First-principles data

PBEsol+SOC predicts that monoclinic VZrS$_3$Se [Cm, no. 8] has a near-Fermi-level density of states (DOS, window half-width ≈ 0.2 eV) of 0.518 states/eV per atom, a maximum local spin moment of 1.047 μB and a maximum absolute local orbital moment of 0.029 μB.

r²SCAN predicts that orthorhombic ZnCd$_3$Se$_2$Te$_2$ [Amm2, no. 38] (remark: without LO-TO splitting) has a top zone-centre optical mode of 175 cm⁻¹.

PET-OMat-S (machine-learned potential) predicts that monoclinic AgTe$_2$ [C2/c, no. 15] has an average volume per atom of 27.5 Å^3/atom.

HSE06 predicts that monoclinic Ge$_5$C$_3$ [Cm, no. 8] ((001) in-plane biaxial strain of +1%) has a theoretical VBM–CBM gap of 0.00 eV.